First-principles data

compound & case & theory & remark & overall reaction energy per atom removed [eV] \\
\hline
bare (0001) surface of hexagonal La2O3 & reaction La* + 3 Hacac(g) → La vacancy holding 3 H + La(acac)3(g) at a top La atom (originally bonded to 6 O), 1.20 nm² cell & r²SCAN+rVV10 & this method missed its lab check on which materials etch & -1.80 \\